First-principles data

## MnAu3 [I4/mmm]
r²SCAN results
unscreened Drude ħω_p: 6.05 eV
−ε1/ε2 at 633 nm: 0.36
opaque-surface solar absorptance α_sol: 33 %
visible transmittance T_vis at a film thickness of 10 nm: 26 %
average interband ε₂ between 800 and 2500 nm: 35

## ordered Ba₀.₅Sr₀.₅Ga [#38]
r²SCAN results
average QTAIM charge of Ba: 1.09 e
average QTAIM charge of Sr: 1.28 e
average QTAIM charge of Ga: -1.19 e

## BaAl₂S₄ (barium aluminum sulfide) [#66]
HSE06 results
calculated VBM–CBM gap: 4.80 eV
measured: BaAl2S4 (cubic, Pa-3): band gap = 4.1 eV

## Cs₂RbMg₃H₉ [#166]
HSE06 results
calculated VBM–CBM gap: 3.82 eV

## Ca₂La₂Mg₃ [#65]
r²SCAN results
dNN(Ca–Mg): 3.43 Å
dNN(La–Mg): 3.44 Å

## Ti₃Ru₄Zn [#166]
r²SCAN results
heat of formation: -0.65 eV/atom

## MoO₃ (molybdic oxide) [#7]
r²SCAN results
energy spacing of the two uppermost valence bands: 0.00 eV

## AgBi₂F₈ [#12]
r²SCAN results
second-order elastic constant C46: 23.8 GPa

## Cs₃PmBi₂Te₆ [#12]
r²SCAN+rVV10 shifted to the HSE06 gap results
RI (long-wavelength limit): 2.95
optical permittivity ε_opt: 8.73
index of refraction n for 589 nm light: 3.65
long-wavelength Δn: 0.279
birefringence at a wavelength of 589 nm: 0.686
absorption threshold for vertical transitions at α = 1 μm⁻¹: 2.46 eV

## Y3ScS4 [Cmmm]
r²SCAN results
mean Bader basin volume V_Bader of Y: 15.1 Å3
mean Bader basin volume V_Bader of Sc: 11.5 Å3
mean Bader basin volume V_Bader of S: 26.4 Å3

## Sc₆Al₂CO [#225]
r²SCAN results
g(EF): 0.49 per eV per atom

## Hf₂Ti₄Ge₃N₃ [#15]
r²SCAN results
mean atomic volume: 13.5 A^3/atom

## Sr₆Bi₂ON [#225]
r²SCAN+rVV10 results
bulk elastic modulus: 47 GPa

## Rh8Pt2Sn [C2/m]
r²SCAN results
tin electric field gradient (Vzz): 1.68 ×10²¹ V/m²
η of the EFG at Sn: 0.62

## SrPbTi₂O₆ [#38]
r²SCAN + SOC results
r²SCAN bandgap including SOC: 2.11 eV
measured: Pb0.5Sr0.5TiO3 (alloy): optical gap = 3.55 eV (film)

## Y₃BBi [#65]
r²SCAN+rVV10 results
dNN(Y–B): 2.50 Å
dNN(Y–Bi): 3.42 Å

## Ni2InAs [Pbcm]
HSE06 results
calculated VBM–CBM gap: 0.00 eV

## Tl₃Ca₂Cl₇ [#65]
r²SCAN+rVV10 results
calculated minimum vertical band gap in the presence of SOC: 3.31 eV

## La₄SnSe₃ [#139]
r²SCAN+rVV10 results
shear modulus G: 36.7 GPa
elastic modulus (E): 93.0 GPa
Poisson's ratio σ: 0.27
mass per unit volume: 6.30 g/cm^3
K: 66.5 GPa
universal anisotropy factor AU: 2.0

## LaAlTeO6 [P-31c]
r²SCAN results
in-plane (ab) electron effective mass: 0.64 m₀
me* along c: 1.2 m₀

## La₂CdRhO₆ [#14]
r²SCAN results
me* along b: 4.1 m₀
conduction-band effective mass at 16° from the a axis: 7.2 m₀
electron effective mass in a direction tilted 16 degrees from the perpendicular to the ab plane: 29 m₀

## PtGeAs [#61]
r²SCAN shifted to the HSE06 gap results
RI (long-wavelength limit): 5.23
optical permittivity ε_opt: 27.4
index of refraction n for 589 nm light: 4.42
long-wavelength Δn: 0.495
birefringence at a wavelength of 589 nm: 0.164
absorption threshold for vertical transitions at α = 1 μm⁻¹: 0.86 eV

## Mo₃Ni [#65]
r²SCAN results
average QTAIM charge of Mo: 0.14 e
average QTAIM charge of Ni: -0.43 e

## MnTiO3 [C2/m]
r²SCAN+U results
total magnetic moment per atom: 0.00 μB per atom